Simulation summary

Cs4Cd2PbSn in #38; r2SCAN shifted to the HSE06 gap + SOC; static refractive index n(0): 3.23; optical dielectric constant: 10.5; n at 589 nm: 3.47; Δn (long-wavelength limit): 0.654; birefringence Δn at 589 nm: 1.327; direct optical absorption onset E_onset at 1 μm⁻¹: 0.89 eV
RbCr2Cl6 in P-31m; r2SCAN+U+rVV10 shifted to the HSE06 gap; static refractive index n(0): 2.41; optical dielectric constant: 5.80; n at 589 nm: 1.81; Δn (long-wavelength limit): 1.495; birefringence Δn at 589 nm: 0.235; direct optical absorption onset E_onset at 1 μm⁻¹: 0.58 eV
C18H12N2O2Pt in #14; r2SCAN+rVV10 shifted to the HSE06 gap; static refractive index n(0): 2.06; optical dielectric constant: 4.24; n at 589 nm: 2.31; Δn (long-wavelength limit): 0.240; birefringence Δn at 589 nm: 0.082; direct optical absorption onset E_onset at 1 μm⁻¹: 2.41 eV
Rb3Y3PtO8 in #166; r2SCAN shifted to the HSE06 gap; static refractive index n(0): 1.88; optical dielectric constant: 3.54; n at 589 nm: 1.92; Δn (long-wavelength limit): 0.124; birefringence Δn at 589 nm: 0.140; Vd: 29
C5H12BrNO in #11; r2SCAN+rVV10 shifted to the HSE06 gap; static refractive index n(0): 1.60; optical dielectric constant: 2.55; n at 589 nm: 1.61; Δn (long-wavelength limit): 0.035; birefringence Δn at 589 nm: 0.038; Vd: 51
KCaAlH6 in P312; r2SCAN shifted to the HSE06 gap; static refractive index n(0): 1.66; optical dielectric constant: 2.76; n at 589 nm: 1.70; Δn (long-wavelength limit): 0.041; birefringence Δn at 589 nm: 0.039; Vd: 22
C5H8CuO5 in #14; r2SCAN+rVV10 shifted to the HSE06 gap; static refractive index n(0): 1.62; optical dielectric constant: 2.64; n at 589 nm: 1.64; Δn (long-wavelength limit): 0.148; birefringence Δn at 589 nm: 0.159; Vd: 46
TlAg2RuCl8 in #10; r2SCAN+rVV10 shifted to the HSE06 gap; static refractive index n(0): 2.41; optical dielectric constant: 5.83; n at 589 nm: 3.08; Δn (long-wavelength limit): 0.369; birefringence Δn at 589 nm: 1.368; direct optical absorption onset E_onset at 1 μm⁻¹: 1.89 eV
C18H20Cd2N10O12 in #2; r2SCAN+rVV10 shifted to the HSE06 gap; static refractive index n(0): 1.73; optical dielectric constant: 2.98; n at 589 nm: 1.76; Δn (long-wavelength limit): 0.262; birefringence Δn at 589 nm: 0.289; Vd: 30
Cs2KGaI4 in #10; r2SCAN+rVV10 shifted to the HSE06 gap; static refractive index n(0): 1.89; optical dielectric constant: 3.57; n at 589 nm: 1.96; Δn (long-wavelength limit): 0.016; birefringence Δn at 589 nm: 0.022; Vd: 17
Na3TmI6 in #5; r2SCAN+rVV10 shifted to the HSE06 gap; static refractive index n(0): 1.92; optical dielectric constant: 3.69; n at 589 nm: 1.98; Δn (long-wavelength limit): 0.006; birefringence Δn at 589 nm: 0.007; Vd: 22
PdPaBr6 in #12; r2SCAN+rVV10 shifted to the HSE06 gap; static refractive index n(0): 2.32; optical dielectric constant: 5.37; Δn (long-wavelength limit): 0.531; birefringence Δn at 589 nm: 0.788; direct optical absorption onset E_onset at 1 μm⁻¹: 1.94 eV; calculated E_onset − Eg: 0.02 eV